DFT results

Calculations on O vacancy near the amorphous HfO2/amorphous In3GaZn2O8 interface (0.7 Å from interface 2 in a-In3GaZn2O8, coordinated by 1 Hf and 3 In) with TASK (remark: one site in one model; one charge is only metastable; the glass itself may hold the carrier; not converged with the cell's size; a lower structure may be missing; the same calculation in HSE06 missed its lab check) yield a defect level (+2/+1) above EV of a-In3GaZn2O8 of 2.33 eV.

With r2SCAN meta-GGA, we obtain for an O vacancy with 2 N in place of 2 O beside it near the interface of amorphous Al2O3 on amorphous In3GaZn2O8 (distance from interface 1 into the amorphous In3GaZn2O8: 0.4 Å) (remark: one site in one model; a metastable level in HSE06; the glass itself may hold the carrier; includes a wider rearrangement of the stack; a broken-symmetry spin state; the same calculation in HSE06 missed its lab check) a defect level (+3/+2) above EV of a-In3GaZn2O8 of 0.40 eV and a defect level (+2/+1) above EV of a-In3GaZn2O8 of 0.49 eV.